First-principles data

When AgGaSe2 in #84 is calculated with PBEsol, the heat of formation is -0.31 eV atom⁻¹. When AgGaSe2 (I-42d) is measured, the formation enthalpy is -239.4 kJ/mol (298 K, EMF).
We ran r2SCAN+D3(BJ) on BiF6NS2 in #65 and found that its heat of formation is -1.35 eV atom⁻¹.